- SrFeSbO5 (space group C2/c, #15): r²SCAN+U volume 13.7 A^3/atom
- (100)-oriented K2NaOBr surface (space group P4/mmm, #123): DFT-r2SCAN surface energy 0.25 J m-2
- Cr2Ir2C (space group R-3m, #166): DFT-r2SCAN largest local moment 0.85 μB, magnetisation μ_0M 0.00 T, abs(P(E_F)) 0.00 %, energy of the lowest non-ferromagnetic order relative to the ferromagnetic state -17 meV per magnetic atom
- Tb2Rh9B6 (space group P6/mmm, #191): DFT-r2SCAN ΔH_f -0.71 eV atom⁻¹
- Fe2GeO4 (space group Fd-3m), start: HSE06: DFT (HSE06) energy gap E_g of the HSE06 starting point for one-shot GW 2.17 eV
- YAlSi (space group Cmcm): derived from the RPA on the volume (on r²SCAN's orbitals) mass density ρ within the random phase approximation (RPA) 4.097 g/cm^3
- Ag4TeSe2 (space group C2/m, #12): DFT-r2SCAN ΔH_f -0.05 eV atom⁻¹
- 1:2 ordered perovskite Ba3CaTa2O9: DFT-r2SCAN bulk modulus 136 GPa
- Bi2O3 (space group P-3m1, #164): derived from AFQMC on cohesion (with the RPA's size correction) cohesive energy gain due to electron correlation 2.89 eV atom⁻¹
- Ti2MnFe3 (space group P63/mmc): DFT-r2SCAN G-modulus 84 GPa, modulus of elasticity 205 GPa
- BaGe2P2 (space group P4_2mc, #105): DFT-r2SCAN bulk modulus 54 GPa
- Sr2SnS4 (space group Ama2, #40): DD-RSH-CAM with spin-orbit coupling calculated bandgap energy 4.29 eV
- As2TeS2 (space group C2/m, #12), scheme: MBD, parts: chains: HSE06+MBD interchain E_b (HSE06+MBD) 239 meV/Å
- tetragonal GeS2 (space group I-42d): r²SCAN+rVV10 calculated bandgap energy 2.82 eV; vs measured: GeS2 (phase not stated): band gap 3.4 eV
- (100)-oriented zircon-type CaCrO4 surface, non-spin-polarized: DFT-r2SCAN surface energy 0.37 J m-2
- HfMoAl (space group Amm2, #38): the RPA on formation and cohesion (on r²SCAN's orbitals) RPA cohesive energy 5.61 eV atom⁻¹, random-phase-approximation (RPA) formation energy -0.30 eV atom⁻¹
- half-Heusler ZrCoSb: DFT-r2SCAN volume 18.6 A^3/atom
- GdCrB4 (space group Pbam, #55): r²SCAN+rVV10 bulk modulus 202 GPa
- K2Ca3I8 (space group C2/m, #12): GW (G0W0 from r²SCAN) calculated bandgap energy 6.45 eV
- Cd2Sn2Sb3N (space group C2), (110) surface: DFT-r2SCAN surface energy 0.40 J m-2
- Ni2O(SO4) (space group C2/m, #12): r²SCAN+U volume 12.1 A^3/atom
- ε-In2S3: AFQMC on cohesion (with the RPA's size correction) cohesive energy from auxiliary-field quantum Monte Carlo 3.59 eV atom⁻¹, ratio of the correlation contribution to the total cohesive energy 45.4 %; vs measured: In2S3 (I41/amd): cohesive energy 3.45 eV per atom (heats of formation)
- Mn3CoB4 (space group Pm, #6): DFT-r2SCAN ΔH_f -0.39 eV atom⁻¹
- CuSn2As3 (space group Cc, #9): optB86b-vdW ΔH_f -0.04 eV atom⁻¹
- Ba4OF6 (space group P4_2/nmc, #137): DFT-HSE06 volume 21.6 A^3/atom
- Ni2Pd3 (space group C2/c, #15): DFT-r2SCAN magnetic moment 0.55 μ_B/atom
- Ba2H3I (space group P-3m1, #164): diffusion Monte Carlo on cohesion (with LDA's fixed nodes, against r²SCAN) diffusion Monte Carlo correction to the cohesive energy 0.02 eV atom⁻¹
- CaAuTl (space group Pnma, #62): DFT-r2SCAN bulk modulus 54 GPa
- MgSn2O5 (space group Cmcm), (110) surface: DFT-r2SCAN surface energy 0.90 J m-2
- Ga2GeTe (space group I-42d, #122): r²SCAN+rVV10, quasi-harmonic to first order r²SCAN orientation-averaged coefficient of linear thermal expansion at 300 K 7.9 ppm/K, r2SCAN average linear TEC in the range 300–1000 K 8.4 ppm/K, r2SCAN-calculated mean Grüneisen constant at 300 K 0.87, constant-volume thermal pressure coefficient at 300 K from the r2SCAN functional 1.31 MPa/K
- Y3Pd4As4 (space group Immm, #71): DFT-r2SCAN ΔH_f -1.12 eV atom⁻¹
- HfWN2 (space group P4/mmm), no spin: DFT-r2SCAN G-modulus 107 GPa, modulus of elasticity 290 GPa